Simulation summary

crystal	symmetry	theory	resistivity–mean free path product along the worst axis [×10⁻¹⁶ Ω m²]	spin polarisation of the current [%]
Am2O2Br	#12	r²SCAN	681	100